MgSe2 (R-3m, #166), neutral Mg-on-Se antisite defect (Mg_Se), 24-atom simulation cell, Se-rich chemical potentials by PET-OMAD-S (machine-learned potential) => formation energy 3.6 eV
La3P2 (R-3m, #166), neutral P vacancy (V_P), 35-atom simulation cell, P-rich chemical potentials by HSE06 hybrid DFT (remark: doubtful: it includes the strain energy of another functional's geometry) => formation energy 4.2 eV
ordered Ga0.75Al0.25Te0.25Se0.75 (P3m1, #156), neutral Se vacancy (V_Se) (site 1 of 6), supercell size: 64 atoms, reference: pure elements by r²SCAN+D4 (remark: doubtful: it includes the strain energy of another functional's geometry) => formation energy 2.8 eV
La2AsSe (R-3m), neutral O interstitial, 28-atom cell, from the pure elements by MACE-MPA-0 (machine-learned potential) => formation energy -4.0 eV
HfSnS2Te2 (P3m1, #156), neutral Te-on-S antisite defect (Te_S) (site 1 of 4), supercell size: 36 atoms, reference: pure elements by HSE06+D3(BJ) (remark: doubtful: it includes the strain energy of another functional's geometry) => formation energy 0.9 eV
Ra2ZrO4 (I4/mmm, #139), neutral Ra vacancy (V_Ra), supercell size: 35 atoms, reference: pure elements by optB86b-vdW (remark: doubtful: it includes the strain energy of another functional's geometry) => formation energy 7.8 eV
Pb3SnSe2Te2 (P4mm, #99), neutral Sn-on-Pb antisite defect (Sn_Pb) (site 2 of 3), supercell size: 32 atoms, reference: pure elements by rVV10 => formation energy 0.2 eV
La2Au3AgAl4 (P-4m2), neutral La vacancy, 30-atom cell, from the pure elements by PET-MAD-S 1.6 (machine-learned potential) => formation energy 4.0 eV
RbCu2Br3 (Cmcm), neutral Cu vacancy, 24-atom cell, from the pure elements by SevenNet-l3i5 (machine-learned potential) => formation energy -0.3 eV
Al6N3P2As (Pm, #6), neutral Al vacancy (V_Al) (site 6 of 6), supercell size: 24 atoms, reference: pure elements by r2SCAN meta-GGA => formation energy 3.1 eV
Sr2CaPd4Sb3 (P-4m2, #115), neutral Sb vacancy (V_Sb) (5-fold site), supercell size: 30 atoms, reference: pure elements by optB88-vdW (remark: doubtful: it includes the strain energy of another functional's geometry) => formation energy 1.6 eV
Si6C (R3m, #160), neutral C-on-Si antisite defect (C_Si) (site 5 of 12), 42-atom simulation cell, Si-rich chemical potentials by DFT (PBEsol) => formation energy -1.7 eV
La8Ge3Se5 (R-3m, #166), neutral Ge vacancy (V_Ge), supercell size: 32 atoms, reference: pure elements by r²SCAN+SOC (remark: doubtful: it includes the strain energy of another functional's geometry) => formation energy 2.9 eV
Hf3Ti3Ge2Si (P31m, #157), neutral Ge-on-Ti antisite defect (Ge_Ti), supercell size: 27 atoms, reference: pure elements by DFT (PBEsol) => formation energy 1.1 eV
ZrIrAs (P31m), neutral As vacancy (next to 6 Ir and 3 Zr), 27-atom cell, from the pure elements by PBEsol+SOC => formation energy 0.3 eV
LaHfNbN3 (P21/m), neutral Nb vacancy, 24-atom cell, from the pure elements by r2SCAN meta-GGA => formation energy 2.8 eV